reaction 5 Al(CH3CH(CH2)CH3)3(g) + Ni(tmeda)Cl2(g) → NiAl3(s) + 2 AlCl(g) + 11 CH3C(CH2)CH3(g) + 6 CH3CCH(g) + C2H2(g) + 2 HCN(g) + 35/2 H2(g), tmeda: tetramethylethylenediamine by RPBE//rev-vdW-DF2 (remark: this method missed its lab check, putting depositions too far uphill) => ΔE_elec of reaction 25.18 eV, thermodynamic driving force as ΔG of reaction at 200 °C, each gas at 1 bar -3.33 eV, thermodynamic driving force as ΔG of reaction at 300 °C, each gas at 1 bar -8.24 eV, thermodynamic driving force as ΔG of reaction at 400 °C, each gas at 1 bar -13.17 eV
α-quartz SiO2, silicon vacancy paired with a substitutional zirconium impurity at the silicon site, in its lowest form at each charge by HSE (remark: not checked against measurements) => minimum principal component of the elastic dipole tensor for q = 0 (positive = expansive) -5.9 eV, second-largest principal component of the elastic dipole tensor for charge state 0 (positive if the defect expands the lattice) 2.2 eV, largest eigenvalue of the defect force-dipole tensor at charge 0 (positive when the defect expands the lattice) 4.7 eV